Computed values

silanol-terminated SiO$_{2}$ (α-cristobalite, (101) face) with 4.9 single ≡Si–OH sites per nm², O atom (in Cl3H2HfO2Y; bonded to 2 H and Y) of the adsorbed product of the step Y-O-H* + HfCl4 → Y-O-HfCl3* + HCl (earlier: YCp3 binds at O-H and loses Cp as CpH, then H2O replaces the grafted group's Cp with OH, releasing CpH (twice)), surface concentration Γ = 0.61 nm⁻²
functional: PBEsol ΔSCF on r2SCAN+rVV10 geometries
remark: its lab check passed, but had no case like this; one OH had gained or lost an atom beforehand, which the equation doesn't show; the product may have lower forms
O 1s XPS binding energy referred to the vacuum level of the surface before adsorption and calibrated to a single measured peak: 539.75 eV
O 1s binding energy shift relative to the substrate peak: 1.81 eV